Calculations on IrPt8 (I4/mmm) with DFT-PBEsol yield a volume of 14.9 Å³/atom.

Calculations on MgZrRhIn (F-43m) with SevenNet-0 (machine-learned potential) yield a volume of 18.5 Å³/atom.

Calculations on Zr3NiGe2Si2 (Pmm2) (under 15 GPa) with BEEF-vdW yield a volume of 15.7 Å³/atom.

With r2SCAN+D3(BJ), we obtain for Al9In3N2 (P-3m1) a volume of 17.1 Å³/atom.

With DFT-PBEsol, we obtain for cesium uranate (Cmmm) a volume of 26.2 Å³/atom.

With EAM (force field), we obtain for TaCoNiAl (F-43m) a volume of 13.7 Å³/atom.

Calculations on Fe2Co3Pt (P-3m1) with DFT-PBEsol yield a volume of 11.6 Å³/atom.

With DFT-PBEsol, we obtain for Y2Ni3InGe4 (P-4m2) a volume of 16.8 Å³/atom.